Calculated properties

Compound  System  Theory  Remark  Result
clean silicon (001) surface with the 2×1 reconstruction  reaction Si3H8(g) → SiH(SiH3)2* + H* (dissociative adsorption) at facing atoms of two dimer rows (bare Si and bare Si), 2.36 nm² supercell  HSE06-D3(BJ)//r2SCAN+rVV10  not checked against measurements  adsorption energy prior to reaction (negative values indicate binding) -1.04 eV
the aqueous oxidation of the Si-H bond of SiH-H on an edge of a ten-atom cage cut from silicon and capped with H, as on a (100) face (a cluster model of silicon) by H2O2 with HCl  3 further explicit waters, etchant at 1 mol/L, its parts already together, one-step oxidation  PBE0-D3(BJ)/SMD//B3LYP-D4  this method missed its lab check  ΔGRC relative to isolated reactants (T = 25 °C) 30.5 kJ/mol; ΔG‡ (separated-reactant reference), Si-O and H-O formation with Si-H and O-O rupture and H transfer, 25 °C 115.3 kJ/mol; Gibbs free energy change from the separated reactants to the product complex at 25 °C -397.9 kJ/mol